monoclinic Ag2CdSnSe2S2 (space group C2) by HSE06 with spin-orbit coupling where it matters, at 300 K → hole density-of-states effective mass (HSE06) 0.84 mₑ
tetragonal BeCdGe2P4 (space group I-4) by HSE06 with spin-orbit coupling where it matters, at 300 K → hole density-of-states effective mass (HSE06) 0.49 mₑ
antifluorite Mg2Si by HSE06 with spin-orbit coupling where it matters, at 300 K → hole density-of-states effective mass (HSE06) 1.43 mₑ
tetragonal CuZn2GaS4 (space group I-42m) by HSE06 with spin-orbit coupling where it matters, at 300 K → hole density-of-states effective mass (HSE06) 1.10 mₑ
rhombohedral CdInPS (space group R3m) by HSE06 with spin-orbit coupling where it matters, at 300 K → hole density-of-states effective mass (HSE06) 0.57 mₑ
rhombohedral CdAl4Sb4S (space group R3m) by HSE06 with spin-orbit coupling where it matters, at 300 K → hole density-of-states effective mass (HSE06) 0.43 mₑ
orthorhombic Zn4Te3S (space group Pmm2) by HSE06 with spin-orbit coupling where it matters, at 300 K → hole density-of-states effective mass (HSE06) 0.45 mₑ
monoclinic Cu2ZnGeTe3Se (space group Cm) by HSE06 with spin-orbit coupling where it matters, at 300 K → hole density-of-states effective mass (HSE06) 0.36 mₑ
RuSe2 (space group Pa-3) by HSE06 with spin-orbit coupling where it matters, at 300 K → hole density-of-states effective mass (HSE06) 8.87 mₑ
Cu2ZnSiTe2Se2 (space group C2) by HSE06 with spin-orbit coupling where it matters, at 300 K → hole density-of-states effective mass (HSE06) 0.52 mₑ
InAl2P3 (space group Cc) by HSE06 with spin-orbit coupling where it matters, at 300 K → hole density-of-states effective mass (HSE06) 1.06 mₑ
triclinic Cu2InAlSeS3 (space group P1) by HSE06 with spin-orbit coupling where it matters, at 300 K → hole density-of-states effective mass (HSE06) 1.42 mₑ